Simulation summary

1. W(NtBu)2(NMe2)2 adsorbed on bare monoclinic HfO2(-111), non-dissociative adsorption, θ = 0.57 nm⁻²: ωB97M-V//r²SCAN+rVV10 (remark: not checked against measurements) adsorption energy, negative when adsorption is favourable -3.26 eV
2. pristine Mo(110), inhibitor layer of pentanenitrile (bound by BuCN → C5H8N* + ½ H2), supercell area of 1.54 nm²: optB88-vdW//r²SCAN+rVV10 (remark: r2SCAN+rVV10 missed its lab check on layers' densities and losses) differential reaction energy per molecule between coverages of 0 and 0.7 nm⁻² -3.14 eV, differential reaction energy per molecule between coverages of 0.7 and 1.3 nm⁻² -3.15 eV, differential reaction energy per molecule between coverages of 1.3 and 2 nm⁻² -2.61 eV, differential reaction energy per molecule between coverages of 2 and 2.6 nm⁻² -1.75 eV, differential reaction energy per molecule between coverages of 2.6 and 3.3 nm⁻² -0.08 eV
3. clean Si(100)-p(2×2) with buckled dimers, reaction B2H6 → B2H5* + H*, 1.18 nm² surface unit cell, gas-phase pressure of 10 Pa: transition-state theory on r²SCAN+rVV10 (remark: this method missed its lab check on sticking probabilities; a by-product's leaving isn't counted; a lower path may exist; other bonds change too; the product can fall back, so it assumes a further step that takes 1 s) lg(r_net / s⁻¹) per site, competing pathways excluded, T = 150 °C 4.5, lg(r_net / s⁻¹) per site, competing pathways excluded, T = 250 °C 4.0, lg(r_net / s⁻¹) per site, competing pathways excluded, T = 350 °C 3.4, lg(r_net / s⁻¹) per site, competing pathways excluded, T = 450 °C 1.8
4. α-Al2O3(0001) (hydroxylated, 15.3 μ-OH/nm²), ordered monolayer of the silanetriol C12H12O3Si (O-H* + R-Si(OH)3 → O-Si(OH)2R* + H2O, R = biphenyl-4-yl), grafting density 5.11 molecules/nm², 2 per simulation cell: rev-vdW-DF2 (remark: this kind of calculation missed its lab check; the silanes aren't cross-linked) SAM thickness (uncoated surface's top atom to molecules' top atom, H atoms excluded) 10.7 Å
5. polar orthorhombic (space group No. 29, Pca2_1) HfO2 containing Mo on 12.5% of cation sites and compensating cation-site vacancies on 6.25% of cation sites, zero external stress, one special quasi-random Hf26Mo4O64 cell, domain-wall-free switching with interchange of the spacer and polar layers: r²SCAN+rVV10 transition-state volume per cation 34.88 Å^3, theoretical Eg (at the transition state) 2.62 eV
6. atomic H on CH3-precovered Ru(0001) (6.9 CH3/nm²), A = 1.02 nm²: optB88-vdW//rev-vdW-DF2 (remark: the same calculation in rev-vdW-DF2 missed its lab check on clean surfaces) formation energy with H2(g) as the reference state -0.31 eV, change in adsorbate binding energy from the clean surface (positive = weakened, negative = strengthened) 0.24 eV
7. hydrogen-terminated 4H-SiC(000-1) surface with bilayer-high steps, band of the umbrella of SiH3 bonded to Si (one mode per cell) at the reacting site after the step SiH2(g) + H* → SiH3* (at a surface Si atom at a step's edge; with very narrow terraces), simulation cell of 2.6 nm²: rev-vdW-DF2 (remark: not checked against measurements; the product may have lower forms) integrated IR absorption intensity per cell, polarised along the surface normal 47 km/mol
8. MoF3 on a tetragonal MoSi2(110) surface terminated by both Mo and Si atoms: RPBE//rev-vdW-DF2 (remark: the same calculation in rev-vdW-DF2 missed its lab check on binding energies) ΔG_ads (harmonic approximation, 200 °C, 10 Pa) -1.38 eV, ΔG_ads (harmonic approximation, 300 °C, 10 Pa) -1.10 eV, ΔG_ads (harmonic approximation, 400 °C, 10 Pa) -0.83 eV